Computed values

crystal; case; method; remark; log₁₀ of the uptake-rate ratio of TiSi2(001) to HfO2 at 250 °C
bare TiSi2(001) (C54 phase) vs OH-terminated amorphous HfO2 (6.7 groups/nm²); "initial uptake of MoO2Cl2 after the inhibitor acetylacetone (enol) (100 Pa; a layer with a one-molecule gap in each cell wherever it stays), p_precursor = 10 Pa"; transition-state theory on optB88-vdW//r²SCAN+rVV10 (no better than guessing on published processes); "r2SCAN+rVV10 missed its lab check on sticking probabilities; first steps on ideal surfaces, not a film's selectivity; one patch of a glass that a learned potential made; the slab has a lower form; this approach missed its lab check on selectivity; uptake on HfO2 is rough; uptake on TiSi2(001) may be too high"; 0.0